Computed values

Formula, System, Theory, Remark, Initial-state O 1s binding-energy shift (relative to its element's mean in the defect-free film) [eV], Initial-state O 1s binding-energy shift (relative to the same atom without the defect) [eV]
"InGaZnO4 (amorphous, quench rate = 3 K/ps)", "O atom (neighbours Ga at 1.81 Å (which has 4 O), Ga at 1.84 Å (4 O), In at 2.21 Å (6 O); H at 2.24 Å; 2.24 Å from the defect) at an O vacancy holding two H (charge 0; as two H on metals; the missing O was bonded to 2 In and 1 Zn; nearest metals In at 2.0 Å, In at 2.1 Å, Zn at 2.2 Å, Ga at 2.9 Å and Zn at 3.3 Å)", r²SCAN, not checked against measurements; a learned potential made the glass; with the core hole its sign may differ, -0.30, -1.29
amorphous In-Ga-Zn oxide (In:Ga:Zn = 2:2:1), "O atom (bonded to 2 In, 1 Ga and 1 Zn; 3.35 Å from the defect) at interstitial H (charge -1; as a hydroxyl; nearest metals Ga at 2.3 Å, In at 2.5 Å, In at 2.7 Å, In at 2.9 Å and Zn at 3.2 Å)", r²SCAN, "not checked against measurements; a learned potential made the glass; metals trap two of the electrons, and in HSE06 such forms are almost never as stable as charge +1; without the cell's charged background, about 0.2 eV higher per unit of positive charge; with the core hole its sign may differ", 0.26, 0.17
amorphous indium gallium zinc oxide with an atomic ratio of In:Ga:Zn = 4:1:1, "O atom (bonded to 3 In and 1 Ga; 2.61 Å from the defect) at an O vacancy holding two H (charge +2; as one H on metal and a hydroxyl; the missing O was bonded to 3 In and 1 Zn; nearest metals Zn at 1.9 Å, In at 2.1 Å, In at 2.2 Å, In at 2.4 Å and In at 3.6 Å)", r²SCAN, "not checked against measurements; a learned potential made the glass; without the cell's charged background, about 0.2 eV higher per unit of positive charge; with the core hole its sign may differ", 0.00, -0.06
amorphous indium gallium zinc oxide with an atomic ratio of In:Ga:Zn = 3:1:1, "O atom (bonded to 2 In and 2 Zn; 2.76 Å from the defect) at interstitial H (charge -1; as a hydroxyl; nearest metals In at 2.5 Å, Zn at 2.7 Å, In at 2.7 Å, In at 2.8 Å and Zn at 3.1 Å)", r²SCAN, "not checked against measurements; a learned potential made the glass; it may ionize in a larger cell; metals trap two of the electrons, and in HSE06 such forms are almost never as stable as charge +1; without the cell's charged background, about 0.2 eV higher per unit of positive charge; with the core hole its sign may differ", 0.18, 0.12
amorphous indium gallium zinc oxide with an atomic ratio of In:Ga:Zn = 10:1:1, "O atom (bonded to 4 In; 3.17 Å from the defect) at an O vacancy (charge +2; the missing O was bonded to 3 In; nearest metals In at 2.1 Å, In at 2.3 Å, In at 2.5 Å, In at 2.9 Å and In at 3.4 Å)", r²SCAN, "not checked against measurements; a learned potential made the glass; without the cell's charged background, about 0.2 eV higher per unit of positive charge; with the core hole its sign may differ", 0.05, 0.10
a-InGaO (In:Ga = 1:2), "O atom (bonded to 1 In and 3 Ga; 3.77 Å from the defect) at interstitial H (charge +1; as a hydroxyl; nearest metals Ga at 2.4 Å, Ga at 2.5 Å, In at 2.6 Å, In at 2.9 Å and In at 3.1 Å)", r²SCAN, "not checked against measurements; a learned potential made the glass; without the cell's charged background, about 0.2 eV higher per unit of positive charge; with the core hole its sign may differ", 0.07, 0.04
amorphous indium gallium zinc oxide with an atomic ratio of In:Ga:Zn = 1:1:4, "O atom (bonded to 1 In, 1 Ga and 2 Zn; 3.66 Å from the defect) at interstitial H (charge -1; as a hydroxyl; nearest metals Zn at 2.4 Å, Zn at 2.5 Å, Ga at 2.5 Å, Ga at 2.8 Å and In at 3.2 Å)", r²SCAN, "not checked against measurements; a learned potential made the glass; it may ionize in a larger cell; metals trap two of the electrons, and in HSE06 such forms are almost never as stable as charge +1; includes a lasting rearrangement of the glass; without the cell's charged background, about 0.2 eV higher per unit of positive charge; with the core hole its sign may differ", 0.06, -0.04
amorphous Ga-Zn oxide (Ga:Zn = 1:1), "O atom (bonded to 2 Ga and 1 Zn; 3.43 Å from the defect) at interstitial H (charge -1; as a hydroxyl; nearest metals Ga at 2.2 Å, Ga at 2.4 Å, Zn at 2.4 Å, Zn at 2.6 Å and Zn at 2.7 Å)", r²SCAN, "not checked against measurements; a learned potential made the glass; metals trap two of the electrons, and in HSE06 such forms are almost never as stable as charge +1; includes a lasting rearrangement of the glass; without the cell's charged background, about 0.2 eV higher per unit of positive charge; with the core hole its sign may differ", 0.25, -0.14